crystal, system, functional, remark, "average back-bond ICOHP to Mo before surface modification (bonds that stay intact, surface Mo that receives 2 added N) [eV]", "avg. ICOHP (Mo–Mo back bonds, intact), after modification, surface Mo bound to 2 added N [eV]"
"initially bare Mo(110), after adsorbing 7.2 N per nm²", 0.84 nm² cell, r2SCAN+rVV10, from a provisional projection, -2.27, -1.69